Simulation summary

According to r2SCAN, Rb3TlO3 (C2/m) has a ρ$_{calc}$ of 5.30 g/cm³, a formation energy with respect to competing phases of 9 meV per atom and an E$_{coh}$ per atom of 3.02 eV atom⁻¹.
According to r2SCAN+rVV10, the (20-3) surface of NaCaIn4N4 (P2/m) has a surface energy σ of 0.92 J m-2.